Simulation summary

crystal & symmetry & system & theory & remark & result \\
\hline
clean (110) surface of molybdenum & - & C atom (in C6H18HfN3; bonded to 3 H and N; C-N 1.47 Å; one of 5 alike) of the adsorbed product of the step Hf(NMe2)4 → Hf(NMe2)3* + NMe2*, θ = 0.89 nm⁻² & RPBE ΔSCF on r2SCAN+rVV10 geometries & not checked against measurements; the product may have lower forms & core-level C 1s binding-energy shift (relative to C bonded to 3 H and N in gaseous Hf(NMe2)4, a mean over 8 such atoms, after adding the adsorbate-free surface's work function) -0.83 eV \\
HfO2(-111) (monoclinic, hydroxylated, 2.3 terminal OH nm⁻² + 2.3 bridging OH nm⁻²) & - & C atom (in C8H10O2Ru; bonded to 3 H and C; one of 2 alike) of the adsorbed product of the step Ru(dmbd)(CO)3 → Ru(dmbd)(CO)2* + CO (dmbd = 2,3-dimethylbutadiene), θ = 0.76 nm⁻² & PBEsol ΔSCF on r2SCAN+rVV10 geometries & not checked against measurements; the product may have lower forms & core-level C 1s binding-energy shift (relative to C bonded to 3 H and C in gaseous Ru(dmbd)(CO)3) -1.20 eV \\
Ge(100)-(2×1):H with H–Ge–Ge–H dimers & - & C atom (in C2H6Ga; bonded to 3 H and Ga; one of 2 alike) of the adsorbed product of the step Ge-H* + GaMe3 → Ge-GaMe2* + CH4, θ = 0.78 nm⁻² & PBEsol ΔSCF on r2SCAN+rVV10 geometries & not checked against measurements; the product may have lower forms & C 1s core-level shift relative to C bonded to 3 H and Ga in gas-phase GaMe3 -1.22 eV \\
α-cristobalite SiO2(101) with 4.9 single silanols per nm² & - & C atom (bonded to 3 H and C; 2.6 Å above the adsorbate-free surface's top heavy atom) of intact adsorbed AlEt2Cl, coverage 0.61 per nm² & r2SCAN ΔSCF on r2SCAN+rVV10 geometries & not checked against measurements & core-level C 1s binding-energy shift (relative to C bonded to 3 H and C in gaseous AlEt2Cl, a mean over 2 such atoms) -1.07 eV; initial-state part of the C 1s shift (relative to C bonded to 3 H and C in gaseous AlEt2Cl, a mean over 2 such atoms) -0.44 eV; final-state (screening) part of the C 1s shift (relative to C bonded to 3 H and C in gaseous AlEt2Cl, a mean over 2 such atoms) -0.63 eV \\
hydroxylated α-Al2O3(0001) slab carrying 15.3 bridging OH groups per square nanometer of surface & - & C atom (in C12H30HfN3; bonded to 2 H, N and C; one of 6 alike) of the adsorbed product of the step O-H* + Hf(NEt2)4 → O-Hf(NEt2)3* + HNEt2, θ = 0.73 nm⁻² & r2SCAN ΔSCF on r2SCAN+rVV10 geometries & not checked against measurements; the product may have lower forms & core-level C 1s binding-energy shift (relative to C bonded to 2 H, N and C in gaseous Hf(NEt2)4, a mean over 8 such atoms) -1.50 eV; initial-state part of the C 1s shift (relative to C bonded to 2 H, N and C in gaseous Hf(NEt2)4, a mean over 8 such atoms) -0.82 eV; final-state (screening) part of the C 1s shift (relative to C bonded to 2 H, N and C in gaseous Hf(NEt2)4, a mean over 8 such atoms) -0.68 eV \\
OH-terminated m-ZrO2(001) (7.5 bridging OH nm⁻²) & - & C atom (in C6H17HfN2O; bonded to 3 H and N; one of 2 alike) of the adsorbed product of the step O-Hf(NEtMe)3* + H2O → O-Hf(NEtMe)2(OH)* + HNEtMe (earlier: Hf(NEtMe)4 binds at O-H and loses NEtMe as HNEtMe), θ = 0.93 nm⁻² & PBEsol ΔSCF on r2SCAN+rVV10 geometries & not checked against measurements; the product may have lower forms & carbon 1s core-electron binding-energy shift relative to C bonded to 3 H and N in gaseous Hf(NEtMe)4, averaged over 4 such atoms -0.63 eV \\
4H-SiC(1-100) with an overlayer of SiO2 & - & C atom (bonded to 1 C at 1.33 Å and 3 Si at 1.97 to 1.99 Å; bonded to the added C; 0.2 Å into the 4H-SiC from the interface) at interstitial C (charge 0; 1.0 Å into the amorphous SiO2 from the interface) in a stack & HSE06 ΔSCF & atoms' shifts narrowly missed their lab check; one small model of the interface; includes a wider rearrangement of the stack; atoms move off their sites & ΔBE (C 1s, same atom, with defect minus without) 0.79 eV \\
clean (111) surface of copper & - & C atom (bonded to O and Co, and to Cu of the surface; one of 4 alike) of intact adsorbed dicobalt hexacarbonyl tert-butylacetylene, θ = 0.67 nm⁻² & r2SCAN ΔSCF on r2SCAN+rVV10 geometries & not checked against measurements; partly dissociated, with a bond stretched by over 18% & core-level C 1s binding-energy shift (relative to C bonded to O and Co in gaseous CCTBA, a mean over 6 such atoms, after adding the adsorbate-free surface's work function) -2.48 eV; initial-state part of the C 1s shift (relative to C bonded to O and Co in gaseous CCTBA, a mean over 6 such atoms, after adding the adsorbate-free surface's work function) 0.14 eV; final-state (screening) part of the C 1s shift (relative to C bonded to O and Co in gaseous CCTBA, a mean over 6 such atoms, after adding the adsorbate-free surface's work function) -2.62 eV \\
clean (111) surface of iridium & - & C atom (bonded to 2 H, N and C) of intact adsorbed HNEtMe, θ = 0.98 nm⁻² & RPBE ΔSCF on r2SCAN+rVV10 geometries & not checked against measurements & core-level C 1s binding-energy shift (relative to C bonded to 2 H, N and C in gaseous HNEtMe, after adding the adsorbate-free surface's work function) -0.40 eV \\
amorphous Si3N4 (NH2: 4.3 nm⁻², NH: 4.3 nm⁻²) & - & C atom (in a molecule with no bond to the surface; bonded to 2 O and C) of intact adsorbed acetic acid, θ = 0.86 nm⁻² & r2SCAN ΔSCF on r2SCAN+rVV10 geometries & not checked against measurements; one small patch, and a learned potential made the glass; the surface is metastable, as it has a lower form; less sure, as electrons probably drifted into a level that the hole pulls down & ΔEB(C 1s) relative to C coordinated by 2 O and one C in AcOH gas -2.29 eV; relaxation contribution to the C 1s chemical shift, referenced to carbon bonded to 2 O and one C in the free AcOH molecule -1.55 eV \\
clean (0001) surface of ruthenium & - & C atom (bonded to H and 2 N, and to Ru of the surface; one of 2 alike) of intact adsorbed 1,2,4-triazole, θ = 0.99 nm⁻² & PBEsol ΔSCF on r2SCAN+rVV10 geometries & not checked against measurements & core-level C 1s binding-energy shift (relative to C bonded to H and 2 N in gaseous triazole, a mean over 2 such atoms, after adding the adsorbate-free surface's work function) -1.47 eV \\
bare a-InGaZnO4 & - & C atom (in a molecule with no bond to the surface; bonded to 2 F and 2 C; one of 4 alike) of intact adsorbed octafluorocyclobutane, θ = 0.86 nm⁻² & HSE06 ΔSCF on r2SCAN+rVV10 geometries & not checked against measurements; one small patch, and a learned potential made the glass & core-level C 1s binding-energy shift (relative to C bonded to 2 F and 2 C in gaseous C4F8) -0.66 eV \\
hydroxylated w-ZnO(0001) with a bridging OH coverage of 5.6 nm⁻² & - & C atom (in C2H5OZn; bonded to 2 H, O and C) of the adsorbed product of the step O-ZnEt* + N2O → O-Zn(OEt)* + N2 (earlier: ZnEt2 binds at O-H and loses Et as C2H6), θ = 0.92 nm⁻² & HSE06 ΔSCF on r2SCAN+rVV10 geometries & not checked against measurements; the slab has an unscreened polarization field; the product may have lower forms & C 1s CLS referenced to C bonded to 3 H and C in the free ZnEt2 molecule -1.06 eV \\
C & Fd-3m & beryllium–beryllium complex (Be_{C}–Be_{C}), charge -2, atom: C with 3 C at 1.51 to 1.53 Å and 1 Be at 1.60 Å, 1.6 Å from the defect & HSE06 ΔSCF on r2SCAN geometries & such values missed their lab check; one k-point can split like atoms by about 0.3 eV & ΔEB(C 1s) relative to the perfect crystal -3.75 eV \\
Si(100)-(2×1), with one OH and one H on each dimer, and every OH on the same side of the row & - & C atom (in a molecule with no bond to the surface; bonded to 3 H and N; one of 6 alike) of intact adsorbed HfCp(NMe2)3, coverage 0.85 per nm² & HSE06 ΔSCF on r2SCAN+rVV10 geometries & not checked against measurements; the surface is metastable, as it has a lower form & ΔBE(C 1s) vs. C bonded to 3 H and 1 N in HfCp(NMe2)3(g) -0.34 eV \\
clean (010) face of orthorhombic NiSi (Pnma, shortest axis b) & - & C atom (bonded to 3 H and C; one of 4 alike) of intact adsorbed Si(OEt)4, θ = 0.44 nm⁻² & r2SCAN ΔSCF on r2SCAN+rVV10 geometries & not checked against measurements; the thin slab distorts; the surface is metastable, as it has a lower form & core-level C 1s binding-energy shift (relative to C bonded to 3 H and C in gaseous Si(OEt)4, after adding the adsorbate-free surface's work function) -0.16 eV; initial-state part of the C 1s shift (relative to C bonded to 3 H and C in gaseous Si(OEt)4, after adding the adsorbate-free surface's work function) 1.56 eV; final-state (screening) part of the C 1s shift (relative to C bonded to 3 H and C in gaseous Si(OEt)4, after adding the adsorbate-free surface's work function) -1.72 eV \\